Simulation summary

Task: estimate the DFT-HSE06 result for interstitial O at the WSi$_{2}$(110)/Si(111) interface (at a coverage of 1.95 × 10¹⁴ atoms cm⁻²) (remark: another sort of site lies lower; an idealized interface; the same calculation in r2SCAN failed its lab check).
Answer: change in n-type Schottky barrier height (doped − undoped) -0.26 eV

Q: What does r2SCAN with HSE06 band edges give for the ZrC/O-terminated diamond(001) contact (remark: this method failed its lab check)?
A: The φ$_{Bn}$ is 2.94 eV and the φ$_{Bp}$ is 2.36 eV.